Simulation summary

When the β-Si3N4(0001) surface with NH2 and NH densities of 6.0 and 6.0 per nm², after 5.3 HF per nm² were adsorbed (1.50 nm² surface cell) is calculated with RPBE//r2SCAN+rVV10, the E_vac(modified) − E_vac(unmodified), each relative to the potential deep in the slab is 0.43 eV.
We ran rev-vdW-DF2//r2SCAN+rVV10 on amorphous Al2O3 with 2.7 S-for-O substitutions per nm² on its originally clean surface (1.11 nm² surface cell) (remark: a rebuilt layer, which a real surface needn't reach; one patch of a glass that a learned potential made) and found that its E_vac(modified) − E_vac(unmodified), each relative to the potential deep in the slab is 0.51 eV.
We ran RPBE//r2SCAN+rVV10 on initially bare GaN(10-10), after adsorbing 4.1 HBr per nm² (0.99 nm² cell) and found that its E_vac(modified) − E_vac(unmodified), each relative to the potential deep in the slab is 1.19 eV.